Simulation summary

FeAg3F7 (space group Cmmm), Br substituting for F (2-fold site), 7.14% Br by DFT-r2SCAN (remark: not the ground state) → mean density of states in a window of roughly ±0.4 eV centred on E_F 0.265 states/eV per atom, near-E_F spin polarization 50.80 %, M_tot per cell 8.001 μB, largest local spin magnetic moment μ_spin 4.037 μB
Ti2ZrMoTe8 (space group P2/m, No. 10), ultrathin sheet, 1 ML by DFT-r2SCAN (remark: not the ground state) → net magnetization 0.20 μB per atom
Ca6PdBi2 (space group P-62m, No. 189) by r2SCAN+SOC → mean density of states in a window of roughly ±0.2 eV centred on E_F 0.661 states/eV per atom
Pd8Zn3P2 (space group Cmmm), (010) surface, 12.7 Å film by BEEF-vdW → theoretical band gap 0.00 eV